Calculated properties

TaNb2CN2 (space group C2/m), at 12 GPa; MACE-MPA-0 (machine-learned potential); volume per atom 11 Å³ per atom
TiNiCuCd (space group P4mm), on the lattice of TiNiCuZn; PBE; average nearest-neighbor distance 2.530 Å; mean distance d_avg of the 14 nearest atoms from the Cd site 2.825 Å
Zn2HfSiO6 (space group R3); optB86b-vdW; CBM effective mass 0.35 m₀
ReSSe (space group P63mc); PBE+D3(BJ); formation energy from the elements -0.3 eV/atom
F4MnZn (space group I41/a, No. 88); PBE (remark: not the ground state); density ρ 4.452 g/cm³; average nearest-neighbor distance 1.998 Å; unit-cell parameter a 5.161 Å; unit-cell edge length c 10.99 Å; mean distance d_avg of the 8 nearest atoms from the Mn site 2.294 Å
MoSe4Ta, sheet, +1% in-plane uniaxial strain perpendicular to the shortest lattice vector; r2SCAN; work function Φ 5.6 eV
ordered Ta0.5Nb0.5P (space group Pmm2, No. 25), under biaxial strain of -3% in the (001) plane, other dimensions fixed; PBEsol (remark: doubtful); electronic DOS in a window of about ±0.2 eV centered on the Fermi energy 0.105 states/eV per atom
CoPd (space group R-3m, No. 166), at 3 GPa; MEAM (force field); volume per atom 13 Å³ per atom